DFT results

| Crystal | Case | Method | Remark | Result |
|---|---|---|---|---|
| SiH3(NiPr2) on bare θ-phase TaN(0001) terminating in Ta | adsorbed without dissociation, 1.12/nm² | vdW-DF2 | the same calculation in r2SCAN+rVV10 missed its lab check; the surface is metastable, as it has a lower form; at best metastable, as a reacted form is lower in r2SCAN+rVV10 | adsorption energy (negative if bound) -1.88 eV |
| AlEt3 adsorbed on fluorinated monoclinic HfO2(-111), with 18.3 F per nm² | coverage 0.76 per nm², intact | ωB97M-V//r²SCAN+rVV10 | not checked against measurements; partly dissociated, with a bond stretched by over 18%; counts from the monomer, though the vapour can be largely dimers; the surface is metastable, as it has a lower form; a bond of the surface opens | adsorption energy (negative if bound) -1.38 eV |
| Mo(C6H6)2 adsorbed on Ru(0001), with a quarter layer of O in hcp hollows (2×2) | coverage 0.99 per nm², intact | r²SCAN+rVV10 | not checked against measurements; at best metastable, as a reacted form is lower in r2SCAN+rVV10 | adsorption energy (negative if bound) -1.46 eV |
| benzene adsorbed on a free monolayer of MoS2 | coverage 0.72 per nm², intact | ωB97M-V//r²SCAN+rVV10 | not checked against measurements | adsorption energy (negative if bound) -0.61 eV |
| Ta(NtBu)(NEt2)3 adsorbed on bare monoclinic ZrO2(-111) | adsorbed without dissociation, 0.56/nm² | RPBE-D3//r²SCAN+rVV10 | not checked against measurements; at best metastable, as a reacted form is lower in r2SCAN+rVV10 | adsorption energy (negative if bound) -2.29 eV |
| AlCl3 adsorbed on the clean, buckled-dimer Si(100)-p(2×2) surface | adsorbed without dissociation, 0.85/nm² | RPBE-D3//r²SCAN+rVV10 | the same calculation in r2SCAN+rVV10 missed its lab check; counts from the monomer, though the vapour can be largely dimers | adsorption energy (negative if bound) -1.84 eV |
| CO2 adsorbed on the Si-terminated CoSi2(111) surface | - | RPBE//rev-vdW-DF2 | the same calculation in rev-vdW-DF2 missed its lab check | adsorption energy E_ads (negative = bound) 0.07 eV; energy of formation from H2O(g), CH4(g) and H2(g) 2.09 eV |
| SF6 adsorption on the bare alpha-quartz SiO2(0001) slab capped by siloxane bridges | adsorbed without dissociation, 0.70/nm² | rev-vdW-DF2//r²SCAN+rVV10 | not checked against measurements | adsorption energy (negative if bound) -0.18 eV |
| acetylacetone (enol) adsorbed on Co(0001), with a full layer of H in fcc hollows | adsorbed without dissociation, 1.19/nm² | rev-vdW-DF2 | not checked against measurements | adsorption energy (negative if bound) -0.55 eV |
| SiCl4 adsorbed on bare α-Al2O3(1-102) | coverage 0.82 per nm², intact | rev-vdW-DF2//r²SCAN+rVV10 | not checked against measurements; a bond of the surface opens | adsorption energy (negative if bound) -1.75 eV |
| C2H6 adsorbed on Si0.5Ge0.5(100)-(2×1), with one Cl on each dimer atom | coverage 0.82 per nm², intact | HSE06-D3//r²SCAN+rVV10 | not checked against measurements; one random arrangement of the alloy | adsorption energy (negative if bound) -0.18 eV |
| CO adsorbate on a bare α-MoO3(010) slab | adsorbed without dissociation, 0.77/nm² | rev-vdW-DF2//r²SCAN+rVV10 | electrons probably enter the slab's conduction band, so it's sensitive to the cell and method; at best metastable, as a reacted form is lower in r2SCAN+rVV10; a bond of the surface opens | adsorption energy (negative if bound) -0.23 eV |